formula	symmetry	theory	remark	energy of mixing from ZrHfSiO6 and ZrPbSiO6 in the P2 structure [meV/atom]
PbHfZr₂Si₂O₁₂	C2	SevenNet-0 (machine-learned potential)	doubtful: the cell and its end members may not have kept one structure	-0.679